formula; symmetry; functional; Re ε_r at 633 nm wavelength; imaginary permittivity ε″ at 633 nm
GaZnCu; Pnma, orthorhombic; r²SCAN; -14; 19